Computed values

MoO2(C2H5)F* → MoO2(C2H4)F* + H* on Mo(110) by harmonic transition-state theory on rev-vdW-DF2 (remark: this method missed its lab check on barriers) => log10 of the forward rate constant in s⁻¹ (200 °C) 9.2, log10 of the forward rate constant in s⁻¹ (300 °C) 9.7, log10 of the forward rate constant in s⁻¹ (400 °C) 10.2, log10 of the backward rate constant in s⁻¹ (300 °C, per site at unit coverages) 2.2
amorphous In-Zn mixed oxide with a molar In-to-Zn ratio of 1:3, Zn atom (neighbours O at 1.89, 1.99, 2.06 and 2.09 Å; nearest metal In at 2.99 Å; 3.25 Å from the defect) at an O vacancy holding two H (charge +1; as two H on metals; the missing O was bonded to 2 In and 2 Zn; nearest metals Zn at 1.8 Å, Zn at 2.4 Å, In at 2.5 Å, In at 2.6 Å and Zn at 2.7 Å) by HSE06 on r2SCAN geometries (remark: a learned potential made the glass; the structure isn't a minimum in HSE06; the isotropic part lacks core polarization; this form is never the stable one in HSE06) => isotropic ⁶⁷Zn hyperfine coupling -5.8 MHz, principal ⁶⁷Zn hyperfine value (smallest in size) -5.4 MHz, principal ⁶⁷Zn hyperfine value (middle in size) -5.8 MHz, principal ⁶⁷Zn hyperfine value (largest in size) -6.3 MHz
HfO2/SiO2 on Si(001), Si atom (bonded to 3 O at 1.66 to 1.68 Å and 1 Si at 2.56 Å; 1.5 Å from the defect's centre; 2.4 Å into the amorphous SiO2 from the Si/SiO2 interface at the channel's lower face) at an O vacancy (charge 0; 1.3 Å into the amorphous SiO2 from the Si/SiO2 interface at the channel's lower face) in a stack by HSE06 ΔSCF (remark: atoms' shifts narrowly missed their lab check; one small model of the interface; the frozen core made Si's shifts 12% too large in test molecules) => core-level Si 2p binding-energy shift (relative to the same atom without the defect) -1.08 eV
amorphous In-Zn mixed oxide with a molar In-to-Zn ratio of 5:1, O atom (bonded to 3 In and 1 Zn; to 2 In and 2 Zn without the defect; 2.86 Å from the defect) at an O vacancy holding one H (charge +1; as H on metal; the missing O was bonded to 4 In and 1 Zn; nearest metals Zn at 1.9 Å, In at 2.4 Å, In at 2.6 Å, In at 2.8 Å and In at 2.8 Å) by LAK on r2SCAN geometries (remark: such values missed their lab check; a learned potential made the glass) => quadrupole coupling C_Q of ¹⁷O -2.14 MHz